Computed values

| compound | space group | system | functional | result |
|---|---|---|---|---|
| In2SeS | P3m1 | neutral S-on-Se antisite (site 2 of 2), 32-atom cell, from the pure elements | PET-OMat-S+D3(BJ) (machine-learned potential) | formation energy -0.25 eV |
| cubic Li$_2$PdIn intermetallic | F$\bar{4}$3m | (110) surface plane, 6.7 Å film | LDA | density of states within about 0.2 eV of the Fermi level 0.489 states/eV per atom |